Simulation summary

Q: What does GGA-PBEsol give for polar orthorhombic (Pca21) ZrO2 with uncompensated vacancies on 1.56% of the O sites ((111) film at -2% biaxial strain, Zr32O63 cell, single domain, axis 1 the long one and 3 along the polarization as counted from fluorite) (remark: not checked against measurements)?
A: The piezoelectric constant e33 is -2.29 C/m², the piezoelectric constant e31 is -1.14 C/m², the piezoelectric constant e32 is -1.93 C/m², the piezoelectric constant e15 is -0.14 C/m² and the piezoelectric constant e24 is 0.80 C/m².